First-principles data

Q: What does RPBE//rev-vdW-DF2 give for Si2H6* splitting into 2 SiH3* on Si-terminated NbSi2(10-12) precovered with 6.5 Br per nm² (slab area 1.53 × 10⁻¹⁴ cm² per cell) (remark: not checked against measurements; the surface itself rearranges; an adsorbed state may be short-lived)?
A: The ΔE_rxn (species adsorbed separately) is 0.65 eV.